{"formula": "3C-SiC", "sg": "F-43m", "case": "Al_C defect, charge +1, 2 unpaired electrons", "xc": "DFT-PBEsol", "remark": "rough, as its electronic state depends on the k-points; sensitive to a small gap between the defect's levels", "stretching force constant between Al and Si (the 3 nearest Si) [eV/Å²]": 12.3, "stretching force constant between Al and Si (the 4th nearest Si) [eV/Å²]": 12.0}